Simulation summary

ωB97M-V/SMD//B3LYP-D4 gives acidic Si–O hydrolysis (cluster: Si(OSiH3)2(OH)-OSiH3, model for: SiO2, etchant: aq. H3O⁺) (associative attack at 1 molar etchant, with 3 more water molecules included explicitly) (remark: this method missed its lab check; a structure keeps a stray imaginary mode; probably too high, as the hydronium must stay beside the bond) a G(INT2, adduct) − G(separated reactants) at 25 °C of 80.4 kJ mol⁻¹.
r2SCAN-D4/SMD//B3LYP-D4 predicts that H3PO4-mediated Si–O bond hydrolysis in Si(OH)3–OSi(OH)3 (SiO2 cluster model) in water (associative attack at 1 molar etchant, with 3 more water molecules included explicitly) (remark: this method missed its lab check; a structure keeps a stray imaginary mode) has a G(INT2, adduct) − G(separated reactants) at 25 °C of 71.4 kJ mol⁻¹.
DLPNO-CCSD(T)/CBS//B3LYP-D4 plus ωB97M-V/SMD solvation gives acid hydrolysis of the Si–N bond in the silicon nitride cluster model SiF3-NHSiH3 by H3O⁺ in aqueous solution (associative attack at 1 molar etchant, with 3 more water molecules included explicitly) (remark: this method missed its lab check; a structure keeps a stray imaginary mode; probably too high, as the hydronium must stay beside the bond) a G(INT2, adduct) − G(separated reactants) at 25 °C of 11.2 kJ mol⁻¹.